First-principles data

vdW-DF-cx gives fluorite-type Ga2Pt (+1.6% biaxial strain parallel to (001)) a density of states within about 0.2 eV of the Fermi energy of 0.421 states/eV per atom, an average electron speed at the Fermi level of 9.792 10⁵ m/s, an E_strain of 2.226 meV/atom and a direction-averaged in-plane stress σ_ip (positive for tension) of 1.525 GPa.

PBEsol gives Ni8Ge3Si in Imm2, orthorhombic (P = 12 GPa) a longest Ni bond length in the first coordination shell of 2.600 angstrom and a volume change of -5.041 %.